Computed values

CaNi4Sb2 (I4/mcm), (100) surface, 7.6 Å film | r2SCAN+rVV10 | work function φ 4.48 eV
monoclinic ZrTi₂SnSe₈ (P2/m, monoclinic), nanosheet, 2-layer slab | optPBE-vdW (remark: doubtful) | work function φ 5.87 eV
tetragonal LaRhNiGa₂(1 0 0) surface (P4/nmm, tetragonal), 6.4 Å slab | BEEF-vdW | work function φ 3.90 eV
PtNi₂, (001)-cut slab, around 11 Å in thickness | DFT-HSE06 (remark: doubtful: the cells may be in different spin or electronic states, so their differences needn't come from the stated change) | work function φ 4.87 eV
V₂FePt₃, (010)-cut slab, film thickness ca. 11 Å, Miller indices {110} referred to the underlying tetragonal lattice | DFT-PBEsol (remark: not the ground state; doubtful) | work function φ 4.91 eV
Hf2MoIn (P4/mmm), (110) surface, 9.7 Å film | DFT-PBEsol | work function φ 4.54 eV
hexagonal Ti₅Co(101̄0) surface (P6₃/mmc, hexagonal), 9.4 Å slab | DFT-PBEsol | work function φ 3.89 eV
monoclinic Y₆CSe₃S₂(0 1 0) surface (C2/m, monoclinic), 5.8 Å slab | BEEF-vdW | work function φ 3.15 eV
tetragonal V₅Sb₄(1 1 0) surface (I4/m, tetragonal), 6.9 Å slab | DFT-HSE06 | work function φ 4.50 eV
TaWC2 (P-6m2), (11-20) surface, 7.4 Å film | r2SCAN+SOC | work function φ 4.46 eV
Ba₂Au₅Ga, (100)-cut slab, around 10 Å in thickness, indices relative to the ordered structure's axes, outermost Au exchanged for Ag | DFT-HSE06 | work function φ 3.43 eV
monoclinic CaPtSi(0 1 0) surface (P2₁/c, monoclinic), 11.5 Å slab | DFT-PBEsol | work function φ 3.56 eV
tetragonal Y₄ZnAl₃(1 1 0) surface (P4/mmm, tetragonal), 12.4 Å slab | DFT-HSE06 | work function φ 3.54 eV
Mg₂Sc₃Pd₄, (0001)-cut slab, around 9 Å in thickness, indices relative to the ordered structure's axes, outermost Sc exchanged for Zr | HSEsol | work function φ 2.76 eV
monoclinic Cu₂TiTe₃ (P2₁/m, monoclinic), nanosheet, 1L nanosheet | r2SCAN+D3(BJ) | work function φ 4.48 eV
orthorhombic TaPd₃(0 0 1) surface (Pmmn, orthorhombic), 4.8 Å slab | MS-PBEl | work function φ 4.82 eV
rhombohedral BaPd₂Ga(112̄0) surface (R3̄m, rhombohedral), 8.8 Å slab | HSEsol+SOC | work function φ 3.12 eV
tetragonal Ti₃TaMn₂(1 1 0) surface (P4/mmm, tetragonal), 8.4 Å slab | DFT-HSE06 | work function φ 4.46 eV
YbPb (P4/mmm), (110) surface, 5.0 Å film | r2SCAN+SOC | work function φ 2.94 eV
monoclinic Hf₃Ta₂S₂Se₈ (Cm, monoclinic), nanosheet, 1L nanosheet | r2SCAN+rVV10 | work function φ 5.35 eV
tetragonal RhPt(1 1 0) surface (I4₁/amd, tetragonal), 8.2 Å slab | DFT-r2SCAN | work function φ 4.95 eV
tetragonal Sr₂As(1 0 0) surface (I4/mmm, tetragonal), 9.5 Å slab | DFT-r2SCAN | work function φ 2.38 eV
cubic YRuRhSn(1 1 0) surface (F4̄3m, cubic), 9.2 Å slab | DFT (LDA) | work function φ 3.76 eV
tetragonal MgHfIr₂(1 1 0) surface (P4/mmm, tetragonal), 6.8 Å slab | SCAN+rVV10 (remark: doubtful) | work function φ 4.74 eV
tetragonal Ru₃PtGeSi₃(1 1 0) surface (P4mm, tetragonal), 6.3 Å slab | DFT-r2SCAN | work function φ 4.90 eV
orthorhombic Ru₃Ir(1 0 0) surface (Pmmn, orthorhombic), 8.5 Å slab | DFT (LDA) | work function φ 5.54 eV
HfZr₃Nb, (010)-cut slab, ~14 Å thick, indexed on the ordered crystal's axes | DFT-HSE06 | work function φ 3.83 eV
Sr2IrO3 (Immm), (100) surface, 3.6 Å film | HSEsol | work function φ 1.94 eV
Hf2Ti4In2C (I4/mmm), (101) surface, 14.7 Å film | vdW-DF3-opt2 | work function φ 4.49 eV
BaZnGe (P63/mmc), (11-20) surface, 6.6 Å film | DFT-PBEsol | work function φ 3.33 eV
tetragonal Sc₄FeCo₃(1 0 0) surface (I4/mmm, tetragonal), 6.5 Å slab | r2SCAN+rVV10 | work function φ 4.18 eV
Cr5Ir (P4/mmm), (110) surface, 8.0 Å film | SOGGA (remark: doubtful) | work function φ 5.06 eV